Crystal & Space group & System & Theory & Remark & Bader charge of the Bi atom (defect charge -2) [e] \\
\hline
scandium aluminum nitride ScAl₇N₈ & Cm & bismuth at the scandium position (Bi_Sc), alloy with ordered site occupancies & r2SCAN & this charge state isn't settled & 0.36 \\